Within DFT (PBEsol), Ni2Pd3AuZn6 [No. 107] (remark: doubtful: the cell and its end members may not have kept one structure) is found to have a NiAu2Zn3–NiPd2Zn3 mixing energy (P4/mmm endmembers as reference) of -5.678 meV per atom.